First-principles data

Compound; Space group; Method; Result
Na₂Ba₆Mn₂Ta₂O₁₇; P3̄m1; r2SCAN+U; electron mass (in the ab plane) 3.6 m_e
Sc₆MnIn₂; P6̄2m; r2SCAN; "resistivity times mean free path along worst axis 77.0 ×10⁻¹⁶ Ω m²; spin polarisation of current -1 %"
PbSnBr₄; C2/m; HSE06; "calculated least direct gap 2.87 eV; calculated band gap with spin-orbit coupling 2.41 eV; calculated least direct gap with spin-orbit coupling 2.57 eV"
Y₃ScSn₂; Ibam; r2SCAN; "electrons per atom (filled shells, Sn 5p) 3.3; band centre from the Fermi level (filled shells, Sn 5p) -2.05 eV"
Ga₃HfBr₇; Cm; r2SCAN+rVV10; "electron mass (along b) 0.99 m_e; electron mass (at 17° from a) 3.1 m_e; electron mass (at 17° from the normal to the ab plane) 6.8 m_e"
Y₄GaAlO; Cmcm; r2SCAN; "colour CIELAB (L*) 75; colour CIELAB (a*) 5; colour CIELAB (b*) 2; colour CIELAB (C*) 5"
HfZrGeC; P6̄m2; r2SCAN; "nearest neighbours (Hf–C) 2.27 Å; nearest neighbours (Zr–C) 2.32 Å; nearest neighbours (Hf–Ge) 2.85 Å; nearest neighbours (Zr–Ge) 2.89 Å"
K₂Li₂ZrSe₄; C2/m; r2SCAN; "electrons per atom (filled shells, K 3p) 6.0; band centre from the valence band top (filled shells, K 3p) -13.61 eV; electrons per atom (filled shells, Zr 4d) 2.6; electrons per atom (filled shells, Se 4p) 5.0; band centre from the valence band top (filled shells, Se 4p) -1.76 eV"